First-principles data

BeTe in F4̄3m, +2.25% shear deformation between [110] and [001]
functional: DFT (LDA)
calculated band gap: 1.82 eV
experimental value: unstrained BeTe (F-43m): band gap 2.8 eV (indirect)

MgDyAlPb₂ in P3m1
functional: PET-OMat-S (machine-learned potential)
C44: 19.57 GPa
ν (Hill average): 0.314
longitudinal acoustic velocity (polycrystalline average): 3.142 km/s
polycrystalline transverse sound velocity: 1.637 km/s
Debye temperature derived from elastic moduli: 180.2 K

Co₄HfNbSi₄ in Cmmm, uniaxially strained by +2.4% along [100]
functional: DFT (r2SCAN)
atomic volume: 13.0 Å^3/atom

IrCuAl2 in P4/mmm
functional: DFT (LDA)
E_f: -0.58 eV atom⁻¹

β-InSe in P63/mmc, +2% uniaxial strain along [1-100], other dimensions held
functional: PET-OMat-S+D3(BJ) (machine-learned potential)
frequency of the lowest Γ-point optical mode (negative values denote imaginary frequencies): 15.99 cm⁻¹

Sb₃AsO₄F₄ in P1
functional: SevenNet-l3i5+D3(BJ) (machine-learned potential)
remark: doubtful: it relaxed to a cell whose proportions differ from the given one's by over 8%
E_f: -1.77 eV atom⁻¹

Au₄Sn in I4/m
functional: hybrid DFT (HSE06)
E_f: -0.03 eV atom⁻¹

baddeleyite-type NbNO in P21/c, +0.5% biaxial strain in the (010) plane
functional: DFT-PBEsol
frequency of the lowest Γ-point optical mode (negative values denote imaginary frequencies): 155.6 cm⁻¹
ε∞ (isotropic average): 10.63
mean long-wavelength refractive index: 3.261

Sn2TiS3Se3 in P3m1
functional: rVV10
C33: 35.90 GPa
C44: 8.11 GPa
ν (Hill average): 0.281

Ta₂NbN₃ in P6̄2c
functional: DFT (r2SCAN)
DOS within ~0.4 eV of EF: 0.100 states/eV per atom

SrPd₂Zn in R3̄m
functional: MACE-MPA-0 (machine-learned potential)
frequency of the lowest Γ-point optical mode (negative values denote imaginary frequencies): 68.19 cm⁻¹

Na₃Ir₃SeS₅ in Cm
functional: DFT (r2SCAN)
E_f: -0.84 eV atom⁻¹

Ti₃NbAl₄ in C2
functional: MACE-MPA-0 (machine-learned potential)
frequency of the lowest Γ-point optical mode (negative values denote imaginary frequencies): 113.2 cm⁻¹

TlGa₂AlAs₄ in I4̄2m
functional: PET-OMAD-S (machine-learned potential)
bulk modulus B: 59 GPa

CuMg3Zn2 in Amm2
functional: vdW-DF3-opt2
DOS within ~0.2 eV of EF: 0.320 states/eV per atom

TiCu5 in F-43m
functional: DFT (r2SCAN)
ρ_calc: 8.099 g/cm3
mean NN distance: 2.498 Å
lattice constant a: 6.693 Å
mean distance d_avg of the 16 nearest atoms from the Ti site: 2.806 Å